Computed values

HSE run on Al5P2AsN2 [I-4m2], at 6 GPa finished: calculated lowest direct bandgap = 2.477 eV
PET-MAD-S 1.6 (machine-learned potential) run on BaZrN2 [I-42d, #122] finished: wavenumber of the lowest-lying optical phonon at the Brillouin zone centre (negative if imaginary) = 102.0 cm^-1
HSE run on ordered Cd0.5Hg0.25Zn0.25S [P3m1, #156] finished: calculated band gap = 1.7 eV
SOGGA run on Ti4ZnInP2 [P-6m2, #187] finished: E_f = -0.7 eV per atom
GGA-PBEsol run on MgCd3Zn3S7 [R3m] finished: stiffness matrix element C13 = 45.47 GPa, stiffness matrix element C33 = 118.8 GPa, stiffness matrix element C44 = 18.84 GPa, Hill-averaged Poisson ratio = 0.347, polycrystalline longitudinal elastic wave velocity v_l = 4.766 km/s, polycrystalline shear wave velocity = 2.304 km/s
GGA-PBEsol run on V2MoFe [F-43m, #216] (remark: without LO-TO splitting) finished: top zone-centre optical mode = 285 cm^-1
PET-OMat-S (machine-learned potential) run on PbGeSi [C2/m, #12] (remark: metallic, and in good metals electrons carry most of the heat; the lattice part leaves out scattering by electrons, so may be too high) finished: wavenumber of the lowest-lying optical phonon at the Brillouin zone centre (negative if imaginary) = 21.83 cm^-1, directionally averaged lattice thermal conductivity κ_L at 300 K = 5.551 W m⁻¹ K⁻¹, direction-averaged lattice contribution to the thermal conductivity at 300 K with every element isotopically pure = 5.642 W m⁻¹ K⁻¹
HSEsol run on ordered Rb0.5Na0.5InSi [P4mm, #99] finished: volume = 28 Å³/atom